Formula & Case & Method & Remark & log10 of the reaction rate per bond in 1/s from the Eyring equation at 80 °C with 1 M etchant \\
\hline
wet chemical oxidation of the Ge-Si bond in SiGe (cluster model Ge(SiH$_3$)(OH)$_2$-SiH$_3$) by aqueous HOCl & 3 further explicit waters, etchant at 1 mol/L, multistep oxidation & PBE0-D3(BJ)/SMD//B3LYP-D4 & this method missed its lab check; the change with temperature is unreliable; ωB97M-V's barriers for Ge and SiGe are far above those from measured etch rates & 2.8 \\